formula	space group	method	remark	result
TaTe2Br6	P-1	r²SCAN+rVV10	-	elastic constant (C11) 19.1 GPa; elastic constant (C12) 6.9 GPa; elastic constant (C13) 11.3 GPa; elastic constant (C22) 28.7 GPa; elastic constant (C23) 11.3 GPa; elastic constant (C33) 18.8 GPa
cubic Ca2RuH6	Fm-3m, No. 225	r²SCAN	-	elastic constant (C11) 132 GPa; elastic constant (C12) 25.8 GPa; elastic constant (C44) 40.2 GPa
C6H6CdN10O2S	P-1	r²SCAN+rVV10	-	elastic constant (C11) 26.1 GPa; elastic constant (C12) 9.7 GPa; elastic constant (C13) 16.0 GPa; elastic constant (C22) 24.9 GPa; elastic constant (C23) 11.2 GPa; elastic constant (C33) 29.3 GPa
monoclinic LuTaO4	P21/c, No. 14	r²SCAN	elastically unstable	elastic constant (C11) 215 GPa; elastic constant (C12) 79.3 GPa; elastic constant (C13) 70.3 GPa; elastic constant (C22) 302 GPa; elastic constant (C23) 87.5 GPa; elastic constant (C33) 282 GPa
monoclinic SrPt2As2	P21/c, No. 14	r²SCAN	-	elastic constant (C46) 0.8 GPa
tetragonal La2MnZn3Ge4	P-4m2, No. 115	r²SCAN	-	elastic constant (C11) 109 GPa; elastic constant (C12) 50.8 GPa; elastic constant (C13) 63.3 GPa; elastic constant (C33) 128 GPa; elastic constant (C44) 49.5 GPa; elastic constant (C66) 34.4 GPa
monoclinic Ag2Te2S	C2/m, No. 12	r²SCAN+rVV10	-	elastic constant (C11) 62.3 GPa; elastic constant (C12) 48.2 GPa; elastic constant (C13) 53.5 GPa; elastic constant (C22) 61.1 GPa; elastic constant (C23) 39.8 GPa; elastic constant (C33) 67.5 GPa
orthorhombic Pb2PtO4	Pbam, No. 55	r²SCAN	-	elastic constant (C44) 20.0 GPa; elastic constant (C55) 21.8 GPa; elastic constant (C66) 35.1 GPa